Simulation summary

| crystal | case | functional | remark | result |
|---|---|---|---|---|
| amorphous Ga2O3 | O atom (bonded to 3 Ga; 3.08 Å from the defect) (the lower in coupling of 2 such) at interstitial H (charge -1; as a hydroxyl; nearest metals Ga at 2.4 Å, Ga at 2.6 Å, Ga at 2.6 Å, Ga at 2.7 Å and Ga at 2.8 Å) | HSE06 on r²SCAN geometries | such values missed their lab check; a learned potential made the glass; metals trap two of the electrons; includes a lasting rearrangement of the glass | ¹⁷O quadrupole coupling constant (C_Q) 4.25 MHz |
| InGaZnO₄ quenched into the amorphous state at 3 K ps⁻¹ | O atom (bonded to 1 In and 2 Ga; 2.98 Å from the defect) at an O vacancy with one H 3.7 Å away (charge -1; as H on metal; the missing O was bonded to 1 In, 1 Ga and 2 Zn; the metals nearest to the vacant site are Ga at 1.2 Å, Ga at 1.7 Å, Ga at 2.8 Å, Zn at 3.0 Å and In at 3.3 Å) | DFT-r2SCAN | not checked against measurements; a learned potential made the glass; it may ionize in a larger cell; metals trap two of the electrons, and in HSE06 such forms are almost never as stable as charge +1; without the cell's charged background, about 0.2 eV higher per unit of positive charge; with the core hole its sign may differ | initial-state O 1s core-level shift (CLS) from the mean O binding energy in the defect-free film 0.20 eV; O 1s binding energy shift without final-state effects, relative to the same atom in the absence of the defect -0.02 eV |
| amorphous La2Hf2O7 | reaction La-O + HF → La-F + H-O of one molecule with one La-O bond, lowest found in a search over such bonds | PBE0-D3(BJ) on r²SCAN+rVV10 geometries | the same calculation in r2SCAN+rVV10 missed its lab check on reaction energies; a learned potential made the glass; the search is unsure in glasses with a metal | product-state energy with the free molecule plus empty glass as the zero of energy (negative = more stable) -2.07 eV |
| free-standing (111)-cut slab of CaF₂-type CeO₂ (Fm-3m) containing 6 cation planes | 1×2 cell, bare, doped with 1 Zr for Ce per 102 Å² cell, dopants in the outermost cation layer | one-shot HSE06 on r²SCAN+rVV10 orbitals and geometries | not checked against measurements; one-shot gaps come out too wide in this compound; the k-mesh can miss a band edge | electron affinity χ on the dopant side 2.78 eV; far-side electron affinity 2.76 eV; theoretical bandgap energy (counting any surface states) 4.3 eV |